First-principles data

LiPd3 [Pm-3m, cubic], (111)-oriented surface, slab: large
functional: the study of adsorption in BEEF-vdW (on RPBE's structures)
σ(E_ads) of OH from the BEEF-vdW ensemble: 0.25 eV

L21 AgAuZn2, (110)-oriented surface
functional: the study of adsorption in BEEF-vdW (on RPBE's structures)
σ(E_ads) of OH from the BEEF-vdW ensemble: 0.32 eV
BEEF-vdW ensemble uncertainty in the Cl adsorption energy: 0.27 eV
BEEF-vdW ensemble uncertainty in the adsorption energy difference between Cl and OH: 0.14 eV

LaNi2Cu3 [P6/mmm, hexagonal], (10-10)-oriented surface
functional: the study of adsorption in BEEF-vdW (on RPBE's structures)
σ(E_ads) of OH from the BEEF-vdW ensemble: 0.32 eV
BEEF-vdW ensemble uncertainty in the Cl adsorption energy: 0.23 eV
BEEF-vdW ensemble uncertainty in the adsorption energy difference between Cl and OH: 0.12 eV